hybrid DFT (HSE06) gives WO₃ (I4̄2d, No. 122) a formation energy from the elements of -2.10 eV atom⁻¹. Measurements on WO3 (P21/c) find a formation enthalpy of -201.45 kcal/mol (298 K, yellow form).